Simulation summary

1. ordered CaS₀.₂₅Se₀.₇₅ [Cmmm], under biaxial strain of -2.4% in the (001) plane: DFT (r2SCAN) longest distance from Ca to its first shell of neighbours 2.957 Å, strain normal to the (001) plane 1.503 %
2. ordered Sr₀.₅Ca₀.₅Sb₂ [P1̄], under biaxial strain of +0.5% in the (001) plane: DFT (r2SCAN) (remark: doubtful: two programs disagree under PBEsol) longest distance from Ca to its first shell of neighbours 4.199 Å
3. CaO₂ (calcium dioxide) [C2/c], under biaxial strain of -1.5% in the (001) plane: DFT (r2SCAN) longest distance from Ca to its first shell of neighbours 2.420 Å, strain normal to the (001) plane 1.109 %
4. In₄LaCa [Imm2], -1% strain applied along the [100] axis: DFT (r2SCAN) longest distance from Ca to its first shell of neighbours 3.466 Å, mean transverse strain 0.317 %